First-principles data

PW91 predicts that a (110) slab of CoPt2Ni in Pmmm, orthorhombic (6.4 Å film) has a DOS within ~0.2 eV of EF of 1.280 states/eV per atom, a spin polarisation in the vicinity of the Fermi level of -68.35 % and a highest spin magnetic moment among all atomic sites of 2.031 μ_B.
RPBE predicts that the (10-10) surface of hcp Ru in P63/mmc (9.4 Å film) has a DOS within ~0.2 eV of EF of 1.396 states/eV per atom.
LDA predicts that a (010) slab of B2NAs in C2/m, monoclinic (4.0 Å film) has a DOS within ~0.2 eV of EF of 0.205 states/eV per atom.
PBEsol predicts that a (101) film of CaCo2As2 (about 11 Å thick (on the ordered crystal's own axes), with Sb for the outermost As) has a DOS within ~0.2 eV of EF of 0.806 states/eV per atom, a spin polarisation in the vicinity of the Fermi level of 1.51 % and a highest spin magnetic moment among all atomic sites of 0.034 μ_B.
PBEsol predicts that a (001) slab of ruthenium dioxide in P42/mnm, tetragonal (20.1 Å film) has a DOS within ~0.2 eV of EF of 0.510 states/eV per atom.
BLYP predicts that a (001) slab of rock-salt lanthanum monoselenide in Fm-3m, cubic (18.3 Å film) has a DOS within ~0.2 eV of EF of 0.673 states/eV per atom.
PBE gives a sheet of CuSe in P4/nmm (2 layers) a DOS within ~0.2 eV of EF of 0.718 states/eV per atom.
revPBE predicts that ε-tantalum nitride in P-62m, hexagonal has a DOS within ~0.2 eV of EF of 0.091 states/eV per atom.
PBEsol gives TaSi2C3 in P3m1, trigonal a DOS within ~0.2 eV of EF of 0.399 states/eV per atom.
PBE predicts that B2 CuZn has a DOS within ~0.2 eV of EF of 0.243 states/eV per atom and a Fermi-surface average of vF of 13.53 10⁵ m/s.
LDA gives a (010) slab of TiVSi4 in Amm2, orthorhombic (3.4 Å film) a DOS within ~0.2 eV of EF of 1.163 states/eV per atom.
revPBE predicts that a (111) slab of fcc rhodium (19.7 Å film) has a DOS within ~0.2 eV of EF of 1.406 states/eV per atom.
r2SCAN predicts that a (110) slab of CoNiAl2 in P4/mmm, tetragonal (9.9 Å film) has a DOS within ~0.2 eV of EF of 0.547 states/eV per atom.
RPBE predicts that a (11-20) slab of sodium ferrite in R-3m, rhombohedral (7.1 Å film) has a DOS within ~0.2 eV of EF of 0.634 states/eV per atom, a spin polarisation in the vicinity of the Fermi level of -32.80 % and a highest spin magnetic moment among all atomic sites of 2.837 μ_B.
LDA predicts that a (010) slab of Ca2AgSi in Amm2, orthorhombic (7.8 Å film) has a DOS within ~0.2 eV of EF of 0.606 states/eV per atom.
PBE gives a (010) slab of NbTiO4 in Cmmm, orthorhombic (10.2 Å film) a DOS within ~0.2 eV of EF of 0.595 states/eV per atom.
WC predicts that δ-titanium nitride has a DOS within ~0.2 eV of EF of 0.399 states/eV per atom and a Fermi-surface average of vF of 7.394 10⁵ m/s.
PBE gives a slab cut parallel to the (001) plane of indium (about 11 Å thick) a DOS within ~0.2 eV of EF of 0.549 states/eV per atom.
PBEsol gives a (10-10) slab of TaCr2 in P63/mmc, hexagonal (8.4 Å film) (remark: doubtful) a DOS within ~0.2 eV of EF of 1.259 states/eV per atom.
LDA predicts that TiNbB2 in Amm2, orthorhombic has a DOS within ~0.2 eV of EF of 0.413 states/eV per atom and a Fermi-surface average of vF of 4.285 10⁵ m/s.
PBEsol predicts that a (001) slab of TiAu2 in I4/mmm, tetragonal (12.7 Å film) has a DOS within ~0.2 eV of EF of 1.048 states/eV per atom, a spin polarisation in the vicinity of the Fermi level of 13.39 % and a highest spin magnetic moment among all atomic sites of 0.335 μ_B.
PBE predicts that a (10-10) slab of Pt2Al3 in P-3m1, trigonal (3.7 Å film) has a DOS within ~0.2 eV of EF of 0.555 states/eV per atom.
PBE predicts that a (11-20) slab of TlIn in R-3m, rhombohedral (7.0 Å film) has a DOS within ~0.2 eV of EF of 0.510 states/eV per atom.
PBE gives HfTiGe2Si2 in C2 a DOS within ~0.2 eV of EF of 0.352 states/eV per atom.